- aqueous [Ni(NH3)(H2O)5]³⁺, octahedral, doublet: ωB97M-V/SMD//B3LYP-D4 with no outer waters HOMO eigenvalue -12.216 eV, energy of the lowest unoccupied molecular orbital (which may be diffuse) -3.718 eV, continuum solvation energy -2013.5 kJ mol⁻¹, electric dipole moment with respect to the center of mass 4.34 D
- water-solvated [Sr(C4H4O6)(H2O)6] complex, dodecahedral, singlet, ligand bound by 2 carboxyl O, protonated at alcohol O ×2; ligand, in any protonation state: L-tartrate: ωB97M-V/SMD//B3LYP-D4 with no outer waters HOMO eigenvalue -9.529 eV, energy of the lowest unoccupied molecular orbital (which may be diffuse) 0.415 eV, continuum solvation energy -281.8 kJ mol⁻¹, net dipole moment 26.89 D
- water-solvated [ReO3(C2H4NO2)(H2O)] complex, distorted octahedral, singlet, ligand bound by 1 amine N and 1 carboxyl O; ligand, in any protonation state: glycinate: ωB97M-V/SMD//B3LYP-D4 with no outer waters HOMO eigenvalue -10.561 eV, energy of the lowest unoccupied molecular orbital (which may be diffuse) -0.504 eV, continuum solvation energy -139.5 kJ mol⁻¹, net dipole moment 10.55 D
- monocation [Mo(C4H4O6)(H2O)3]⁺ in water solution, octahedral, quartet, ligand bound by 1 alcohol OH and 2 carboxyl O, protonated at alcohol O and coordinated alcohol O; ligand, in any protonation state: L-tartrate: ωB97M-V/SMD//B3LYP-D4 with no outer waters HOMO eigenvalue -8.891 eV, energy of the lowest unoccupied molecular orbital (which may be diffuse) 0.407 eV, continuum solvation energy -512.3 kJ mol⁻¹, electric dipole moment with respect to the center of mass 26.92 D